First-principles data

compound  system  functional  remark  N-H bond distance [Å]  N-Si bond distance [Å]  distance from surface N to the bonded Ge atom of the adsorbate [Å]  accepted H-bond length (H···acceptor, N donor) [Å]
β-Si3N4(0001) (6.0 NH2/nm², 6.0 NH/nm²)  surface N atom (bonded to H and Si, and to Ge of the adsorbate; accepting an H bond from N; 0.1 Å below the adsorbate-free surface's top heavy atom) beside intact adsorbed GeCl4, coverage = 0.67/nm2  r2SCAN+rVV10  a bond of the surface opens  1.02  1.74  1.85  1.77